{"formula": "cleavage of the W–O bond by H2SO4 in water for the WO2(OH)-OWO2OH cluster model of WO3", "case": "3 further explicit waters, etchant at 1 mol/L, its parts already together, an alternative to the lowest path found, a path on which the metal first binds the new group", "xc": "r2SCAN-D4/SMD//B3LYP-D4", "remark": "this method missed its lab check; rough, as a constrained structure stands in for a saddle; the metal has fewer neighbors than in many solids, so may react far more easily than its film; the metal may hold too few waters; ωB97M-V's barriers on metals are below measured ones; forms with a further bridge, which can be much lower, were left out", "free energy of activation ΔG_act (25 °C, max. rise from reactants or any prior minimum) [kJ/mol]": 51.6}
{"formula": "aqueous cleavage of the In-O bond of In(OH)2(H2O)-OSn(OH)3 (a cluster model of an oxide of In, Ga, Zn or Sn, such as IGZO or ITO) by HF", "case": "3 further explicit waters, etchant at 1 mol/L, a path on which the metal first binds the new group", "xc": "PBE0-D3(BJ)/SMD//B3LYP-D4", "remark": "this method missed its lab check; the metal has fewer neighbors than in many solids, so may react far more easily than its film; the metal may hold too few waters; ωB97M-V's barriers on metals are below measured ones; forms with a further bridge, which can be much lower, were left out", "free energy of activation ΔG_act (25 °C, max. rise from reactants or any prior minimum) [kJ/mol]": 43.1, "log10 of the pseudo-first-order Eyring rate constant per bond in s⁻¹ at 25 °C and 1 mol/L etchant": 5.2}
{"formula": "aqueous cleavage of the Ge-O bond of Ge(OH)3-OH by H2O2 (keeping its O-O bond)", "case": "3 further explicit waters, etchant at 1 mol/L, associative path", "xc": "r2SCAN-D4/SMD//B3LYP-D4", "remark": "this method missed its lab check", "free energy of activation ΔG_act (25 °C, max. rise from reactants or any prior minimum) [kJ/mol]": 43.9, "log10 of the pseudo-first-order Eyring rate constant per bond in s⁻¹ at 25 °C and 1 mol/L etchant": 5.1}
{"formula": "the aqueous oxidation of the Si-Si bond of Si(SiH3)2(OH)-SiH3 (a cluster model of silicon) by HO2⁻", "case": "2 further explicit waters, etchant at 1 mol/L, multistep oxidation", "xc": "PBE0-D3(BJ)/SMD//B3LYP-D4", "remark": "this method missed its lab check", "free energy of activation ΔG_act (25 °C, max. rise from reactants or any prior minimum) [kJ/mol]": 33.4, "log10 of the pseudo-first-order Eyring rate constant per bond in s⁻¹ at 25 °C and 1 mol/L etchant": 6.9}
{"formula": "oxidation of GeH2(SiH3)-H (a cluster analogue of SiGe) at its Ge-H bond by ethaneperoxoic acid in aqueous media", "case": "3 further explicit waters, etchant at 1 mol/L, one-step oxidation", "xc": "r2SCAN-D4/SMD//B3LYP-D4", "remark": "this method missed its lab check; B3LYP-D4 and ωB97M-V disagree, so the saddle may be misplaced; ωB97M-V's barriers for Ge and SiGe are far above those from measured etch rates", "free energy of activation ΔG_act (25 °C, max. rise from reactants or any prior minimum) [kJ/mol]": 71.0, "log10 of the pseudo-first-order Eyring rate constant per bond in s⁻¹ at 25 °C and 1 mol/L etchant": 0.4}
{"formula": "oxidation of the Ge–H bond in Ge(OH)3-H by HO2⁻ in water", "case": "3 further explicit waters, etchant at 1 mol/L, multistep oxidation", "xc": "DLPNO-CCSD(T)/CBS//B3LYP-D4 plus ωB97M-V/SMD solvation", "remark": "this method missed its lab check; ωB97M-V's barriers for Ge and SiGe are far above those from measured etch rates", "free energy of activation ΔG_act (25 °C, max. rise from reactants or any prior minimum) [kJ/mol]": 91.4, "log10 of the pseudo-first-order Eyring rate constant per bond in s⁻¹ at 25 °C and 1 mol/L etchant": -3.2}
{"formula": "neutral aqueous hydrolysis of Ti(OH)2F–OTi(OH)3 (a cluster mimicking TiO2) at the Ti–O bond", "case": "3 further explicit waters, in pure water, hydrolysis", "xc": "PBE0-D3(BJ)/SMD//B3LYP-D4", "remark": "this method missed its lab check; the metal has fewer neighbors than in many solids, so may react far more easily than its film; the metal may hold too few waters; ωB97M-V's barriers on metals are below measured ones; forms with a further bridge, which can be much lower, were left out", "free energy of activation ΔG_act (25 °C, max. rise from reactants or any prior minimum) [kJ/mol]": 40.9, "log10 of the Eyring rate constant per bond (s⁻¹) in pure water at 25 °C": 5.6}
{"formula": "aqueous B(OH)2-OSi(OH)3 + H2O reaction (B-O cleavage, borosilicate glass cluster model)", "case": "3 further explicit waters, in pure water, associative path", "xc": "PBE0-D3(BJ)/SMD//B3LYP-D4", "remark": "this method missed its lab check", "free energy of activation ΔG_act (25 °C, max. rise from reactants or any prior minimum) [kJ/mol]": 47.1, "log10 of the Eyring rate constant per bond (s⁻¹) in pure water at 25 °C": 4.5}